DFT results

- MgZnO<sub>2</sub> (Pmc21) with Ta replacing 6.25% of the Zn atoms, i.e. 1.3×10²¹ Ta atoms per cm³, ordered alloy, periodic neutral dopants, undoped r2SCAN lattice, site symmetry m, no SOC: LAK on r2SCAN geometries (remark: not checked against measurements; another form is close in energy, and other methods may prefer it; its carriers are neither clearly free nor bound) calculated mean in-gap impurity-band position ⟨E<sub>IB</sub>⟩ − E<sub>VBM</sub> 2.56 eV, calculated onset of the in-gap impurity band (VBM set to zero) 2.23 eV, calculated E<sub>top</sub> − E<sub>VBM</sub> for the impurity band in the gap 2.63 eV, degree of filling of the impurity band in the forbidden gap 100 %, percentage tantalum character of the dopant-induced band in the gap 4 %, projection of the in-gap impurity band onto the atoms adjacent to Ta 2 %
- GaSb:O (F-43m, N_O = 5.5×10²⁰ cm⁻³, 3.12% of Sb sites), neutral dopants in periodic images, cell of undoped host at r2SCAN+rVV10, 3m, no SOC: LAK on r2SCAN geometries (remark: not checked against measurements; another form is close in energy, and other methods may prefer it; its carriers are neither clearly free nor bound) calculated mean in-gap impurity-band position ⟨E<sub>IB</sub>⟩ − E<sub>VBM</sub> 0.55 eV, calculated onset of the in-gap impurity band (VBM set to zero) 0.00 eV, calculated E<sub>top</sub> − E<sub>VBM</sub> for the impurity band in the gap 0.75 eV, degree of filling of the impurity band in the forbidden gap 50 %, percentage oxygen character of the dopant-induced band in the gap 5 %, projection of the in-gap impurity band onto the atoms adjacent to O 27 %
- MgZnO<sub>2</sub> (Pmc21) with Ta replacing 6.25% of the Mg atoms, i.e. 1.3×10²¹ Ta atoms per cm³, ordered alloy, periodic array of neutral dopants, at the undoped r2SCAN lattice, site symmetry 1, no spin-orbit coupling: HSE06 on r2SCAN geometries (remark: not checked against measurements; another form is close in energy, and other methods may prefer it) calculated mean in-gap impurity-band position ⟨E<sub>IB</sub>⟩ − E<sub>VBM</sub> 2.70 eV, calculated onset of the in-gap impurity band (VBM set to zero) 2.48 eV, calculated E<sub>top</sub> − E<sub>VBM</sub> for the impurity band in the gap 2.74 eV, degree of filling of the impurity band in the forbidden gap 100 %, percentage tantalum character of the dopant-induced band in the gap 32 %, projection of the in-gap impurity band onto the atoms adjacent to Ta 16 %
- InGaZnO4 (R3m) with Sb on 6.25% of the Ga sites (7.7×10²⁰ cm⁻³), crystal with Ga and Zn in separate layers, periodic array of neutral dopants, at the undoped r2SCAN lattice, site symmetry 3m, no spin-orbit coupling: LAK on r2SCAN geometries (remark: not checked against measurements; another form is close in energy, and other methods may prefer it) calculated mean in-gap impurity-band position ⟨E<sub>IB</sub>⟩ − E<sub>VBM</sub> 1.71 eV, calculated onset of the in-gap impurity band (VBM set to zero) 1.39 eV, calculated E<sub>top</sub> − E<sub>VBM</sub> for the impurity band in the gap 1.78 eV, degree of filling of the impurity band in the forbidden gap 100 %, percentage antimony character of the dopant-induced band in the gap 30 %, projection of the in-gap impurity band onto the atoms adjacent to Sb 44 %
- In2O3 (Ia-3) with B on 6.25% of the In sites (1.9×10²¹ cm⁻³), periodic array of neutral dopants, site beside 6 O, at the undoped r2SCAN lattice, site symmetry 1, no spin-orbit coupling: TASK on r2SCAN geometries (remark: not checked against measurements; another form is close in energy, and other methods may prefer it) calculated mean in-gap impurity-band position ⟨E<sub>IB</sub>⟩ − E<sub>VBM</sub> 0.20 eV, calculated onset of the in-gap impurity band (VBM set to zero) 0.04 eV, calculated E<sub>top</sub> − E<sub>VBM</sub> for the impurity band in the gap 0.33 eV, degree of filling of the impurity band in the forbidden gap 100 %, percentage boron character of the dopant-induced band in the gap 0.0 %, projection of the in-gap impurity band onto the atoms adjacent to B 60 %